Calculated properties

formula, symmetry, method, remark, result
orthorhombic Hg3Ag, No. 65, SOGGA, -, volume per atom 20.6 Å3/atom
orthorhombic SnPtTe4, No. 74, r²SCAN, -, Debye temperature from elastic constants 167.7 K
rhombohedral VPbO2, No. 166, HISS, -, N(E) within ~0.2 eV of EF 0.080 states/eV per atom; spin polarisation near the Fermi level 3.15 %; largest atomic spin magnetic moment 1.714 μ_B
tetragonal SrNi2As2, No. 139, HSE06, doubtful: it relaxed to a cell whose proportions differ from the given one's by over 8%, volume per atom 17.4 Å3/atom
tetragonal Hf4RuAl, No. 97, PET-OMat-S (machine-learned potential), without LO-TO splitting, highest phonon wavenumber at q = 0 (without LO–TO splitting) 341 cm-1
rhombohedral Zn2Ni3As, No. 166, PBEsol, "doubtful: the average over energy may be far from the value at the Fermi level itself, and can even change the other way", N(E) within ~0.2 eV of EF 0.565 states/eV per atom
tetragonal Ni2In2SnSb, No. 115, rVV10, -, volume per atom 21.4 Å3/atom
YPt6B2, P6/mmm, PBEsol, -, bulk modulus K 201 GPa